Ti substituting for Al in InAlO3 [R32] (1 in 8) was studied in PBE, where its theoretical max. energy gap near E_F equals 2.292 eV and its theoretical E_gap (HOMO-LUMO) equals 0.000 eV.

Within PBEsol, the (010) surface of HfPtSi2 [Pmc21] (6.8 Å film) is found to have a surface energy of 2.7 J m⁻².